Simulation summary

DFT-PBEsol predicts that InGa₄N₂As₃ in R3m, #160 has a lowest zone-centre optic mode frequency (negative when imaginary) of 30.70 1/cm.